Calculated properties

Crystal	Theory	Remark	Surface reaction energy ΔE, each adsorbate in its own cell [eV]
RhCl(PF3)2(a) + AlH3(a) → Rh(PF3)2(a) + AlH3Cl(a) on a Rh(111) surface	rev-vdW-DF2	this method puts whole depositions too far uphill	-0.64